Q: What does r2SCAN give for SnGa2CdAs4 (I-4, no. 82)?
A: The modulus of elasticity in shear is 35 GPa and the modulus of elasticity in tension is 88.9 GPa.

Task: estimate the r²SCAN+rVV10 result for Ti4ZrPb5O15 (Cmm2, no. 35).
Answer: modulus of elasticity in shear 56 GPa and modulus of elasticity in tension 144 GPa

Task: estimate the r2SCAN result for TiCrNiS4 (Cm, no. 8).
Answer: modulus of elasticity in shear 51 GPa and modulus of elasticity in tension 125 GPa

When B4C (R-3m) is measured, the shear modulus is 197.3 GPa (ceramic, 298 K, ultrasonic) and the Young's modulus is 450 GPa.
Q: What does r²SCAN+rVV10 give for B4C (Cm, no. 8)?
A: The modulus of elasticity in shear is 212 GPa and the modulus of elasticity in tension is 494 GPa.